First-principles data

Calculations on TiNbIn (space group P63/mmc) with r2SCAN yield a magnetic moment of 0.00 μB per atom.

Calculations on zinc metagermanate (space group R-3c) with HSE06 yield a magnetic moment of 0.00 μB per atom.

Calculations on Pd2ZnAl (space group Fm-3m) with r2SCAN yield a magnetic moment of 0.00 μB per atom.

With PBEsol, we obtain for AgIr2S4 (space group Fd-3m) a magnetic moment of 0.00 μB per atom.